Calculated properties

r2SCAN+D3(BJ)-ATM run on Al2Zn2MgCa (P-3m1, No. 164), neutral vacancy on the Mg sublattice (V_Mg), 36-atom simulation cell finished: electronic density of states near the Fermi level (within about 0.4 eV) = 0.373 states/eV per atom
HISS run on Ag2Pd9Nb (P4/mmm, No. 123), neutral Ag-on-Pd antisite defect (Ag_Pd) (site 2 of 4), 24-atom simulation cell finished: electronic density of states near the Fermi level (within about 0.4 eV) = 0.381 states/eV per atom
r²SCAN run on Y2Rh5P2 (P4/mmm), neutral Rh vacancy (14-fold site), 36-atom cell finished: electronic density of states near the Fermi level (within about 0.4 eV) = 0.416 states/eV per atom
OFR2 run on Nb2Ta3N5 (P-6m2, No. 187), C atom occupying a N lattice site (C_N) (next to 6 Nb), 20% C doping finished: electronic density of states near the Fermi level (within about 0.4 eV) = 0.315 states/eV per atom
PBEsol run on ZrLaN2 (R-3m, No. 166), Pb atom occupying a Zr lattice site (Pb_Zr), 1/7 substitution finished: electronic density of states near the Fermi level (within about 0.4 eV) = 0.269 states/eV per atom
PBEsol run on CuAg5Sc6 (Immm, No. 71), neutral O interstitial defect (O_i), 24-atom simulation cell finished: electronic density of states near the Fermi level (within about 0.4 eV) = 0.816 states/eV per atom
PBEsol run on Au7Bi (Fm-3m) finished: electronic density of states near the Fermi level (within about 0.4 eV) = 0.338 states/eV per atom
r²SCAN run on RuZr5 (C2/m, No. 12) finished: electronic density of states near the Fermi level (within about 0.4 eV) = 1.085 states/eV per atom
r2SCAN+rVV10 run on Al6Cu2AgNi (P3m1, No. 156), Mn atom occupying a Ni lattice site (Mn_Ni), 1/4 substitution finished: electronic density of states near the Fermi level (within about 0.4 eV) = 0.219 states/eV per atom
r²SCAN run on MnSe (R-3m, No. 166) (remark: not the ground state) finished: electronic density of states near the Fermi level (within about 0.4 eV) = 0.426 states/eV per atom, degree of spin polarisation around E_F = 15.94 %, largest on-site spin moment = 4.311 μ_B
PBEsol run on V5P3N (P6_3/mcm, No. 193), neutral vacancy on the vanadium sublattice (v_V) (8-fold site), 36-atom simulation cell finished: electronic density of states near the Fermi level (within about 0.4 eV) = 0.776 states/eV per atom
MS-PBEl run on Ir2Ti3Ge3 (P-62m, No. 189), Al atom occupying a Ge lattice site (Al_Ge), 1/9 substitution finished: electronic density of states near the Fermi level (within about 0.4 eV) = 0.588 states/eV per atom
r2SCAN+SOC run on NiAs-type TiSe finished: electronic density of states near the Fermi level (within about 0.4 eV) = 0.671 states/eV per atom
WC run on WIr3 (Pm-3m) finished: electronic density of states near the Fermi level (within about 0.4 eV) = 0.761 states/eV per atom
TM run on Al3PtLa2 (R-3m, No. 166), In atom occupying an Al lattice site (In_Al), 1/12 substitution finished: electronic density of states near the Fermi level (within about 0.4 eV) = 0.604 states/eV per atom
r2SCAN+SOC run on Ga2V3N (P4_132, No. 213), C atom occupying a N lattice site (C_N), 1/4 substitution finished: electronic density of states near the Fermi level (within about 0.4 eV) = 0.554 states/eV per atom
r²SCAN run on Nb2Zr3Ge3 (P6_3/mcm, No. 193), In atom occupying a Ge lattice site (In_Ge), 1/12 substitution finished: electronic density of states near the Fermi level (within about 0.4 eV) = 0.534 states/eV per atom
HSE06 run on Au6Mg4CaBa (I4/mmm, No. 139) finished: electronic density of states near the Fermi level (within about 0.4 eV) = 0.360 states/eV per atom
PBEsol run on CoPd6Zn (P4/mmm), neutral H interstitial, 32-atom cell finished: electronic density of states near the Fermi level (within about 0.4 eV) = 1.064 states/eV per atom, degree of spin polarisation around E_F = -32.54 %, total spin moment m_s of the cell = 12.24 μ_B, largest on-site spin moment = 2.066 μ_B
r²SCAN run on PtLaAs (P-6m2, No. 187), Hf atom occupying a La lattice site (Hf_La), 1/12 substitution finished: electronic density of states near the Fermi level (within about 0.4 eV) = 0.356 states/eV per atom
WC run on Zn3NiRh2 (P4/mmm, No. 123) finished: electronic density of states near the Fermi level (within about 0.4 eV) = 0.663 states/eV per atom
HSE06 run on AlGa2Rh4Y (R-3m, No. 166), neutral vacancy on the Rh sublattice (V_Rh) (14-fold site), 32-atom simulation cell finished: electronic density of states near the Fermi level (within about 0.4 eV) = 0.265 states/eV per atom
LAK run on BiTi4N2S (P-6m2, No. 187), neutral Ti-on-Bi antisite defect (Ti_Bi), 32-atom simulation cell finished: electronic density of states near the Fermi level (within about 0.4 eV) = 0.520 states/eV per atom
LDA run on Co3FeSi4 (R3, No. 146) finished: electronic density of states near the Fermi level (within about 0.4 eV) = 0.691 states/eV per atom, largest on-site spin moment = 0.009 μ_B, degree of spin polarisation around E_F = -21.00 %
PBEsol run on AgAuYCa (F-43m, No. 216), neutral Ag-on-Au antisite defect (Ag_Au), 32-atom simulation cell finished: electronic density of states near the Fermi level (within about 0.4 eV) = 0.656 states/eV per atom
r2SCAN+rVV10 run on Zr5Si2As (Fmmm, No. 69) finished: electronic density of states near the Fermi level (within about 0.4 eV) = 0.765 states/eV per atom
LDA run on Co4Si5 (P2_1/m, No. 11), Au atom occupying a Co lattice site (Au_Co) (site 1 of 4), 1/16 substitution finished: electronic density of states near the Fermi level (within about 0.4 eV) = 0.300 states/eV per atom
AM05 run on Bi4GaIn3 (P-43m, No. 215), Si atom occupying a Ga lattice site (Si_Ga), 1/4 substitution finished: electronic density of states near the Fermi level (within about 0.4 eV) = 0.465 states/eV per atom
PBEsol run on Sn4AlAg3Sr2 (C222, No. 21) finished: electronic density of states near the Fermi level (within about 0.4 eV) = 0.267 states/eV per atom
LDA run on Zn2IrMg (Fmmm, No. 69) finished: electronic density of states near the Fermi level (within about 0.4 eV) = 0.346 states/eV per atom
PBEsol run on Sc6As3SeS2 (C2/m, No. 12), neutral vacancy on the Sc sublattice (V_Sc) (next to 3 As, 2 S and 1 Se), 36-atom simulation cell finished: electronic density of states near the Fermi level (within about 0.4 eV) = 0.310 states/eV per atom
r²SCAN run on epsilon-TaN (P-62m, No. 189), K atom occupying a Ta lattice site (K_Ta) (6-fold site), 1/18 substitution finished: electronic density of states near the Fermi level (within about 0.4 eV) = 0.177 states/eV per atom